According to HSEsol, the (001) facet of MnP-type RhSb (film thickness 12.6 Å) has a work function Φ of 4.77 eV.
At the r2SCAN meta-GGA level, the (110) surface of Fe5Co2Pt2Ni (space group P4mm) (7.6 Å film) shows a work function Φ of 4.84 eV.